* B at the Σ9 (221)[1-10] symmetric tilt grain boundary in fcc Cu, one solute atom per 0.77 nm²: r2SCAN meta-GGA (remark: not checked against measurements) segregation energy of the interstitial solute to the free surface, referenced to an interstitial site in bulk Cu, most favourable site on either fracture surface (negative favours segregation) -0.67 eV
* amorphous In-Zn oxide (In:Zn = 1:1), O atom (neighbours Zn at 2.01 Å (which has 4 O), Zn at 2.05 Å (4 O), In at 2.18 Å (6 O), In at 2.19 Å (6 O)), defect-free, quenched sample 1, 1 eV broadening, energy scale calibrated to ZnO's measured peak: r²SCAN with a full core hole (remark: such values missed their lab check; a learned potential made the glass) leading-edge position of the O K-edge XAS at σ_abs = 0.25 Mb 531.66 eV, O K-edge XAS intensity-weighted average energy (IWAE, 528–548 eV) 538.40 eV, O K-edge NEXAFS peak position (1st of 2) 533.2 eV, energy of the 2nd of 2 peaks in the O K-edge XANES 537.2 eV
* Ta4N5 [I4/m], Cu impurity, chemical potentials bounded by the elemental phases or spontaneous vacancy formation, competing compounds not considered: optB86b-vdW on r²SCAN geometries (remark: not checked against measurements; this route is in doubt) Ta-rich equilibrium activation enthalpy of interstitial diffusion, with its most stable site as the zero of energy 5.36 eV, N-rich equilibrium activation enthalpy of interstitial diffusion, with its most stable site as the zero of energy 5.71 eV
* α-Al2O3 [R-3c], Mg on Al's site next to interstitial H, charge -1, spin 1/2, about C3 symmetry, nucleus: Al with 6 O at 1.83 to 2.02 Å, 3.65 Å from the atom with the most spin, mean of 3 alike: PBEsol on HSE06 geometries (remark: this charge is never the stable one) ²⁷Al nuclear quadrupole coupling constant (NQCC) 2.12 MHz, Voronoi atomic spin population ρ 0.002 electrons
* gaseous AlHFCl, name: chlorofluorohydridoaluminium: PBE0-D3(BJ)//ωB97X-D3(BJ) vertical ionisation energy (VIE) 11.95 eV, adiabatic IE 11.27 eV
* Si(CH3)(OH)* on Ru(0001): r²SCAN+rVV10//rev-vdW-DF2 (remark: the same calculation in rev-vdW-DF2 missed its lab check) formation energy ΔE_f with respect to gaseous CH4, SiH4, H2O and H2 -2.50 eV
* ScPtGa [Pnma], r2SCAN-optimized geometry with lattice parameters b < a < c: PBEsol + Boltzmann transport with a constant relaxation time (remark: the same calculation in r2SCAN missed its lab check on Hall coefficients for a constant mean free path; a component's sign depends on the scattering that is assumed; so anisotropic that a polycrystal's value can lie far from the mean) ordinary Hall coefficient for B ∥ a and ω_cτ ≪ 1 at 295 K (R_H < 0 for electrons) 5.06 ×10⁻¹⁰ m³/C, ordinary low-field Hall coefficient R_H for B ∥ b at 295 K (negative for electrons) 1.72 ×10⁻¹⁰ m³/C, low-field ordinary Hall coeff. (295 K, B ∥ c, n-type negative) 0.887 ×10⁻¹⁰ m³/C, orientationally averaged weak-field ordinary Hall coefficient at 295 K 2.56 ×10⁻¹⁰ m³/C
* hexagonal La2O3 [P-3m1], P on La's site, in the growth that favours it most, with chemical potentials relative to the elements of -0.6 eV for P and -3.03 eV for La: r²SCAN with HSE06 band edges (remark: not checked against measurements) formation energy (charge +2, Fermi level at VBM) -4.59 eV, formation energy (charge 0, Fermi level at VBM) 2.81 eV, E_form (E_F at midgap) 0.69 eV